Simulation summary

amorphous Si2N2O, one H2 molecule | r²SCAN on r²SCAN+rVV10 geometries (remark: not checked against measurements; a learned potential made the glass) | solution energy at the lowest site (from the free gas, negative if bound, median over 5 cells) 0.05 eV
amorphous phase of In-Ga-Zn-O with 1:3:2 cation stoichiometry, Zn atom (bonded to 5 O; 3.70 Å from the defect) at an O vacancy holding one H (charge +1; as H on metal; the missing O was bonded to 1 In and 2 Ga; nearest metals Ga at 1.9 Å, Ga at 1.9 Å, In at 2.7 Å, Zn at 3.4 Å and In at 3.5 Å) | LAK on r²SCAN geometries (remark: such values missed their lab check; a learned potential made the glass) | quadrupole coupling C_Q of ⁶⁷Zn -31.3 MHz
cassiterite (SnO2), point defect Fe_Sn, charge 0, spin 2, about D2h symmetry, nucleus: Sn with 6 O at 2.05 to 2.12 Å, 3.7 Å from the atom with the most spin, mean of 4 alike | DFT-HSE06 | net spin on the atom (in its Voronoi cell) 0.003 electrons | net s spin on the atom (in its PAW sphere) 0.002 electrons | net p spin on the atom (in its PAW sphere) 0.002 electrons | net d spin on the atom (in its PAW sphere) -0.001 electrons
dissociation step *CCH2OH → *CH2C + *OH on the (0001) facet of Co | r²SCAN+rVV10//rev-vdW-DF2 (remark: not checked against measurements) | reaction energy (each species adsorbed separately) -1.17 eV